| Crystal | System | Method | Remark | Result |
|---|---|---|---|---|
| methylated amorphous SiO2 (a model of SiOCH), with 2.8 Si-CH3 and 1.4 OH per nm² | reaction O-H* + benzaldehyde → O-(benzaldehyde·H)*, 1.45 nm² cell | HSE06-D3(BJ)//r²SCAN+rVV10 | r2SCAN+rVV10 missed its lab check on barriers; a lower, reacted state exists; one patch of a glass that a learned potential made; the slab may have a lower form | transition-state energy relative to the adsorbed state 1.65 eV |
| Mo(110), with half a layer of O in threefold hollows (2×1) | etch step *Mo + *OH + HCl(g) → *Mo-Cl + H2O(g) (HCl turning OH into H2O; once the site has reacted with 1 HCl), simulation cell with a 1.12 nm² cross-section parallel to the surface | r²SCAN+rVV10 | not checked against measurements | intrinsic barrier from the adsorbed state 0.40 eV; TS energy relative to separated reactants -0.08 eV; reverse barrier from the adsorbed products 1.04 eV |
| W(110) with 3.5 Cl per nm² on its terrace | etch step *WO2Cl + *Cl → WO2Cl2(g) (the W is an adatom, and takes Cl from the terrace), 1.13 nm² cell | r²SCAN+rVV10 | not checked against measurements | ΔE‡ 0.50 eV; reverse barrier from the adsorbed products 0.08 eV; overall energy barrier, desorption included (largest energy rise from any state to any later state) 5.21 eV |
| 2×1-reconstructed clean Si(001) | reaction SiH3CH3(g) → SiH2CH3* + H* (dissociative adsorption; SiH2CH3 goes to the P atom and H to the Si atom) at the two atoms of one dimer (bare Si and bare P), cell cross-section 2.36 nm² parallel to the surface | rev-vdW-DF2//r²SCAN+rVV10 | r2SCAN+rVV10 missed its lab check on barriers | forward reaction barrier from the adsorbed state 0.30 eV; transition state energy with respect to the isolated reactants -0.01 eV; E_a,rev 1.57 eV; overall barrier height, largest energy difference between any state and a later, higher one 0.30 eV |
| 2×1-reconstructed Si(001) with all other surface sites terminated by H | reaction CH2CH(CH3)2* → H* + CH2C(CH3)2(g) (β-hydride elimination; the group's β H atom goes to the Si atom that bore the alkyl) at the two atoms of one dimer (Si-CH2CH(CH3)2 and Si-H), calculated in a cell of 2.36 square nanometers | HSE06-D3(BJ)//r²SCAN+rVV10 with a ωB97M-V cluster correction | not checked against measurements | barrier height ΔE‡ 3.10 eV; reverse barrier from the adsorbed products 1.81 eV |
| otherwise H-covered Si(001)-2×1 | reaction H* + Cl* → HCl(g) (recombinative desorption) at neighbouring atoms of two dimers in one row (Si-H and Ge-Cl), 2.36 nm² cell | r²SCAN+rVV10 | this method missed its lab check on barriers; a lower path may exist; the saddle may be that of another motion | forward reaction barrier, E_a,fwd 2.67 eV; reverse barrier from the adsorbed products 0.01 eV; overall activation energy, largest rise from any state to a later one, with desorption included 2.68 eV |
| β-Si3N4(0001) terminated with 6.0 NH2 and 6.0 NH groups per nm² | reaction N-H* + SiPh(OMe)3 → N-SiPh(OMe)2* + MeOH (first ligand exchange), cell cross-section 1.50 nm² parallel to the surface | RPBE//r²SCAN+rVV10 | r2SCAN+rVV10 missed its lab check on barriers; a higher saddle may lie on the way | forward reaction barrier from the adsorbed state 1.71 eV; transition state energy with respect to the isolated reactants 2.01 eV; reverse barrier from the adsorbed products 1.35 eV; overall activation energy, largest rise from any state to a later one, with desorption included 2.01 eV |
| hydroxylated rutile SnO2(110) (4.7 terminal OH nm⁻², 4.7 bridging OH nm⁻²) | reaction O-InMe2* + H2O → O-InMe(OH)* + CH4 (co-reactant's ligand exchange; following O-H* + InMe3 → O-InMe2* + CH4; the grafted In is bonded to one O and one OH of the surface), cell cross-section 1.29 nm² parallel to the surface | rev-vdW-DF2//r²SCAN+rVV10 | r2SCAN+rVV10 missed its lab check on barriers; a lower path may exist; sensitive to the slab's thickness | forward reaction barrier from the adsorbed state 1.16 eV; transition state energy with respect to the isolated reactants 0.45 eV; reverse barrier from the adsorbed products 1.51 eV |
| 2×1-reconstructed clean Si(001) | reaction SiH2Cl2(g) → SiHCl2* + H* (dissociative adsorption; SiHCl2 goes to the As atom and H to the Si atom) at the two atoms of one dimer (bare Si and bare As), cell cross-section 2.36 nm² parallel to the surface | rev-vdW-DF2//r²SCAN+rVV10 | r2SCAN+rVV10 missed its lab check on barriers | forward reaction barrier from the adsorbed state 0.69 eV; transition state energy with respect to the isolated reactants 0.23 eV; E_a,rev 1.40 eV; overall barrier height, largest energy difference between any state and a later, higher one 0.69 eV |
| Cu2O(100) with 5.6 bridging OH/nm² (model of native copper oxide) | reaction O-H* + Ru(EtCp)(NC4H4) → O-Ru(EtCp)* + pyrrole (Ru(EtCp)(NC4H4) = (ethylcyclopentadienyl)(pyrrolyl)ruthenium), cell footprint 1.43 nm² | rev-vdW-DF2//r²SCAN+rVV10 | r2SCAN+rVV10 missed its lab check on barriers; a higher saddle may lie on the way | transition-state energy relative to the adsorbed state 1.37 eV; TS energy relative to separated reactants 0.41 eV |
| (-111) face of β-ZrF4 | ligand transfer F* + BCl3 → Cl* + BFCl2, which hands Cl to a top Zr atom (originally bonded to 6 F), simulation cell with a 1.80 nm² cross-section parallel to the surface | r²SCAN+rVV10 | this method missed its lab check on barriers | intrinsic barrier from the adsorbed state 0.44 eV; TS energy relative to separated reactants -0.09 eV; reverse barrier from the adsorbed products 0.68 eV; overall energy barrier, desorption included (largest energy rise from any state to any later state) 0.44 eV |
| otherwise clean Ge(001)-(2×1) surface | reaction PH2* → PH* + H* (decomposition of an adsorbed fragment; the group's H moves to a surface Ge atom that is two bonds from its site, and its P atom bonds to a surface Ge atom that is two bonds from its site) at the two atoms of one dimer (Ge-PH2 and Ge-H), cell cross-section 2.56 nm² parallel to the surface | rev-vdW-DF2//r²SCAN+rVV10 | r2SCAN+rVV10 missed its lab check on barriers; a bare dimer is flat rather than buckled in some state; a spin crossing wasn't calculated | forward reaction barrier, E_a,fwd 1.36 eV; E_a,rev 0.63 eV |